| Crystal | Space group | System | Method | Remark | Result |
|---|---|---|---|---|---|
| α-chromium | - | - | MS1 | - | DOS near EF (about ±0.2 eV) 0.587 states/eV per atom; Fermi velocity averaged over the Fermi surface 5.964 10⁵ m/s |
| TiW2Mo4Al intermetallic | R-3m | - | DFT-HSE06 | - | DOS near EF (about ±0.4 eV) 0.644 states/eV per atom |
| MgSeTe3Zn3 | Pmm2 | neutral native magnesium interstitial (Mg_i), pure-element reservoirs, 32-atom supercell | DFT-r2SCAN | - | defect formation energy 1.12 eV |
| Ti3Fe5RuSi3 | Imm2 | - | DFT-HSE06 | - | calculated E_gap 1.73 eV |
| manganese mononitride (MnN) | Fm-3m | selenium at the nitrogen position (Se_N), substitution level 1/16 | DFT-PBEsol | not the ground state | a-axis lattice constant 4.119 Å; mean dopant–neighbour distance over the 6 closest atoms 2.286 Å; per-atom volume change ΔV/V0 6.031 % |
| Sc2TaNbGe2 | - | (001) film, about 15 Å thick | optB86b-vdW | - | calculated E_gap 0.00 eV |
| TiRuSi | Pnma | (100) surface, 9.0 Å film | MS0 | doubtful: it includes the strain energy of another functional's geometry | γ_surf 2.88 J/m2 |
| palladium nickel sulfide PdNi4S8 | F-43m | - | r²SCAN+rVV10 | - | E_form -0.45 eV/atom |
| Pb4S5Se2Sn3 | Cm | - | vdW-DF3-opt1 | - | calculated HOMO-LUMO energy gap ΔEHL 0.000 eV |
| cesium gold tin sulfide Cs2Au2SnS4 | C2/c | gallium at the tin position (Ga_Sn), substitution level 1/4 | GW (G0W0@r²SCAN) | doubtful | calculated maximum bandgap in the neighbourhood of the Fermi energy 1.928 eV |
| VMo intermetallic | P4/nmm | - | DFT (LDA) | - | DOS near EF (about ±0.2 eV) 0.729 states/eV per atom; Fermi velocity averaged over the Fermi surface 5.747 10⁵ m/s |
| YHf4Ru5 intermetallic | P4/mmm | - | DFT-PBEsol | - | E_form -0.67 eV/atom |
| Hf2S5SeV | Cm | - | DFT-HSE06 | doubtful: it includes the strain energy of another functional's geometry | E_form -1.44 eV/atom |
| lanthanum yttrium aluminum oxide La4Y3AlO12 | P-1 | - | DFT-PBEsol | - | ΔE_mix vs. Pnma LaYO3 and Pnma LaAlO3 57.31 meV per atom |
| Cd3S3TeZn | R3m | (11-20) slab, slab thickness = 12.4 Å | DFT-PBEsol | - | E_vac − E_CBM 4.72 eV |
| STeW | - | nanosheet | vdW-DF-cx | - | calculated maximum bandgap in the neighbourhood of the Fermi energy 1.295 eV; calculated HOMO-LUMO energy gap ΔEHL 1.295 eV |